First-principles data

Q: What does DFT (r2SCAN) give for B4 MgSe ((11-20)-plane biaxial strain: -0.75%)?
A: The strain normal to the (11-20) plane is 0.783 %.

Task: estimate the DFT (r2SCAN) result for ordered HgSe0.75Te0.25 [#160] ((11-20)-plane biaxial strain: -1.2%).
Answer: strain normal to the (11-20) plane 1.253 %

Task: estimate the DFT (r2SCAN) result for AlSiP [#160] ((11-20)-plane biaxial strain: +1.5%).
Answer: strain normal to the (11-20) plane -0.778 %

Task: estimate the DFT (r2SCAN) result for ordered Ga0.5Al0.5As0.25Sb0.75 [#156] ((11-20)-plane biaxial strain: -1%).
Answer: strain normal to the (11-20) plane 0.632 %

Task: estimate the DFT (r2SCAN) result for AlGaInN3 [#156] ((11-20)-plane biaxial strain: -1%).
Answer: strain normal to the (11-20) plane 0.669 %

Q: What does DFT (r2SCAN) give for V2SnSrO8 [#164] ((11-20)-plane biaxial strain: -3%)?
A: The strain normal to the (11-20) plane is 2.615 %.

Q: What does DFT (r2SCAN) give for ordered MgIn1.5Ga0.5O4 [#166] ((11-20)-plane biaxial strain: -2.4%)?
A: The strain normal to the (11-20) plane is 2.116 %.

Task: estimate the DFT (r2SCAN) result for w-BN [P63mc] (+1% biaxial strain in the (11-20) plane).
Answer: strain normal to the (11-20) plane -0.192 %

Q: What does hybrid DFT (HSE06) give for CdGaSbS [R3m] (-0.8% biaxial strain in the (11-20) plane)?
A: The strain normal to the (11-20) plane is 0.523 %.

Q: What does DFT (r2SCAN) give for 8H-ZnS ((11-20)-plane biaxial strain: +0.8%)?
A: The strain normal to the (11-20) plane is -0.628 %.

Task: estimate the DFT (r2SCAN) result for AlSiCN [#156] ((11-20)-plane biaxial strain: -3%).
Answer: strain normal to the (11-20) plane 1.565 %

Task: estimate the DFT (r2SCAN) result for Nb2Ta2CN [#156] ((11-20)-plane biaxial strain: -1%).
Answer: strain normal to the (11-20) plane 0.736 %

Task: estimate the DFT (r2SCAN) result for ScZrN [P-6m2] (-1.5% biaxial strain in the (11-20) plane).
Answer: strain normal to the (11-20) plane 0.678 %

Task: estimate the DFT (r2SCAN) result for Y2CS [#160] ((11-20)-plane biaxial strain: -2.25%).
Answer: strain normal to the (11-20) plane 1.380 %

Task: estimate the DFT (r2SCAN) result for VGa3O7 [#160] ((11-20)-plane biaxial strain: -1%).
Answer: strain normal to the (11-20) plane 1.080 %

Task: estimate the hybrid DFT (HSE06) result for SrMg2H6 [P-31m] (-1.5% biaxial strain in the (11-20) plane).
Answer: strain normal to the (11-20) plane 1.099 %

Task: estimate the hybrid DFT (HSE06) result for ordered Cd0.2Zn0.8S0.6Te0.4 [#160] ((11-20)-plane biaxial strain: +1.5%).
Answer: strain normal to the (11-20) plane -1.160 %

Q: What does DFT (r2SCAN) give for ordered Zn0.5Hg0.5Te [#156] ((11-20)-plane biaxial strain: -3%)?
A: The strain normal to the (11-20) plane is 3.215 %.

Task: estimate the DFT (r2SCAN) result for KInO2 [P63/mmc] (+1% biaxial strain in the (11-20) plane).
Answer: strain normal to the (11-20) plane -0.603 %

Q: What does DFT (r2SCAN) give for AlB2N3 [P3m1] (+2% biaxial strain in the (11-20) plane)?
A: The strain normal to the (11-20) plane is -0.878 %.

Q: What does DFT (r2SCAN) give for BiTlMgCl6 [#149] ((11-20)-plane biaxial strain: +1.2%)?
A: The strain normal to the (11-20) plane is -1.244 %.

Q: What does DFT (r2SCAN) give for Ag3CuTi2 [#187] ((11-20)-plane biaxial strain: +1.5%)?
A: The strain normal to the (11-20) plane is -1.348 %.

Q: What does DFT (r2SCAN) give for Al2NP [#156] ((11-20)-plane biaxial strain: +0.8%)?
A: The strain normal to the (11-20) plane is -0.529 %.

Task: estimate the DFT (r2SCAN) result for ordered In0.25Ga0.75As0.5Sb0.5 [#160] ((11-20)-plane biaxial strain: +3%).
Answer: strain normal to the (11-20) plane -1.716 %